DFT results

Q: What does PBEsol ΔSCF on r²SCAN+rVV10 geometries give for a surface Si atom (bonded to H and 2 Si, and to Cl of the adsorbate; level with the adsorbate-free surface's top heavy atom; one of 2 alike) beside reacted Cl2 (split into 2 × Cl (on Si)) on H-covered Si(100)-p(2×1) with all dimers doubly occupied (one H per dimer Si) (areal coverage of 0.85 per square nanometer) (remark: other products may be lower)?
A: The Si 2p3/2 binding energy (referenced to the vacuum level of the adsorbate-free surface, calibrated to one measured line) is 104.93 eV and the Si 2p3/2 binding energy shift relative to the substrate peak is 0.94 eV.

Task: estimate the HSE06 ΔSCF on r²SCAN+rVV10 geometries result for a surface Si atom (bonded to 3 O, and to N of the adsorbate; 2.1 Å below the adsorbate-free surface's top heavy atom) beside reacted Sn(NMe2)4 (split into C7H21N3Sn (with CH3 from the slab, with no bond to the surface) and C2H6N (on Si)) on α-cristobalite SiO2(101) surface with 4.9 Si-CH3 groups per nm² (areal coverage of 0.61 per square nanometer) (remark: its lab check passed, but had no case like this; other products may be lower).
Answer: Si 2p3/2 binding energy (referenced to the vacuum level of the adsorbate-free surface, calibrated to one measured line) 107.05 eV and Si 2p3/2 binding energy shift relative to the substrate peak -0.42 eV